Within r2SCAN+rVV10, the reaction 1/2 O2(g) → O(surface) on O-covered ZrN(100) at a coverage of 14.3 O atoms/nm², starting from the clean surface (0.84 nm^2 surface supercell) (remark: not checked against measurements; a rebuilt layer, which a real surface needn't reach; the slab may be too thin) is found to have a ΔEr averaged over coverage from 0 to this value of -3.95 eV and a mean energy of reaction for raising the coverage from 9.5 per nm² to this value of -3.40 eV.
The reaction O(surface) + 2 HF(g) → 2 F(surface) + H2O(g) on surface obtained from bare rutile GeO2(110) by removing 8.4 O per nm² and incorporating 2 F for every O lost (1.07 nm^2 surface supercell) was studied in RPBE//r2SCAN+rVV10 (remark: not checked against measurements; sensitive to the slab's thickness), where its ΔEr averaged over coverage from 0 to this value equals -0.56 eV and its mean energy of reaction for raising the coverage from 5.6 per nm² to this value equals -0.52 eV.
Within rev-vdW-DF2//r2SCAN+rVV10, the reaction HCl(g) → Cl(surface) + 1/2 H2(g) on Cl-covered Pd(100) at a coverage of 3.3 Cl atoms/nm², starting from the clean surface (1.21 nm^2 surface supercell) (remark: r2SCAN+rVV10 missed its lab check; its electronic state is in doubt; r2SCAN+rVV10's magnetism here may be an artefact) is found to have a ΔEr averaged over coverage from 0 to this value of -1.20 eV.
The reaction HF(g) → HF(surface, split or whole) on initially adsorbate-free monoclinic ZrO2(001) (restructured, HF uptake of 2.8 molecules nm⁻²) (1.07 nm^2 surface supercell) was studied in r2SCAN+rVV10 (remark: not checked against measurements; a rebuilt layer, which a real surface needn't reach), where its ΔEr averaged over coverage from 0 to this value equals -2.47 eV and its mean energy of reaction for raising the coverage from 0.9 per nm² to this value equals -2.33 eV.
The reaction HCl(g) → HCl(surface, split or whole) on HCl-modified GaN(0001) (7.6 HCl adsorbed per nm², top Ga initially 75% OH-capped and 25% H2O-capped) (1.05 nm^2 surface supercell) was studied in RPBE//r2SCAN+rVV10 (remark: not checked against measurements; a rebuilt layer, which a real surface needn't reach; the polar slab has an unscreened field; the starting surface has a lower form), where its ΔEr averaged over coverage from 0 to this value equals -0.81 eV and its mean energy of reaction for raising the coverage from 5.7 per nm² to this value equals -0.62 eV.
Within rev-vdW-DF2//r2SCAN+rVV10, the reaction H(surface) + HCl(g) → Cl(surface) + H2(g) on diamond(111), with one H on each top C atom, after replacing 18.3 H per nm² by Cl (0.88 nm^2 surface supercell) (remark: r2SCAN+rVV10 missed its lab check on metals; a rebuilt layer, which a real surface needn't reach) is found to have a ΔEr averaged over coverage from 0 to this value of 2.06 eV and a mean energy of reaction for raising the coverage from 13.7 per nm² to this value of 2.16 eV.
The reaction NH3(g) → N(surface) + 3/2 H2(g) on N-covered Al(100) at a coverage of 6.3 N atoms/nm², starting from the clean surface (1.27 nm^2 surface supercell) was studied in RPBE//r2SCAN+rVV10 (remark: r2SCAN+rVV10 missed its lab check; a rebuilt layer, which a real surface needn't reach), where its ΔEr averaged over coverage from 0 to this value equals -0.53 eV.
The reaction HF(g) → F(surface) + 1/2 H2(g) on F-covered Ru(10-10) at a coverage of 8.7 F atoms/nm², starting from the clean surface (0.92 nm^2 surface supercell) was studied in r2SCAN+rVV10 (remark: this method missed its lab check; its electronic state is in doubt; r2SCAN+rVV10's magnetism here may be an artefact), where its ΔEr averaged over coverage from 0 to this value equals -0.58 eV.